Compound  Case  Functional  Shortest bond from adsorbate Cl to surface Zr [Å]  Shortest bond from adsorbate B to surface O [Å]  Shortest hydrogen bond (O-H···Cl, from the surface's H to the acceptor) [Å]  Largest change in B-Cl bond length on adsorption [Å]
BCl₃ adsorbed on hydroxylated m-ZrO₂(001), 7.5 bridging OH nm⁻²  molecular adsorbate, areal density 0.93 nm⁻²  r2SCAN+rVV10  2.75  1.40  2.05  0.228